CHOH on PF3-precovered Ir(111) (2.9 PF3/nm²), 1.03 nm² cell by optB88-vdW//rev-vdW-DF2 (remark: the same calculation in rev-vdW-DF2 missed its lab check on clean surfaces) → formation energy relative to CH4(g), H2O(g) and H2(g) 0.87 eV, adsorption energy difference from the bare surface (positive if weaker) -0.04 eV